Crystal; System; Method; Remark; Minimum non-bonding separation of adsorbate Br from surface Ti [Å]; Largest Δr(Br–Hf) upon adsorption [Å]
HfBr4 adsorbed on TiN(111), with a full layer of O in the places of the next N; coverage 1.08 per nm², intact; r²SCAN+rVV10; an idealized termination; 4.02; -0.003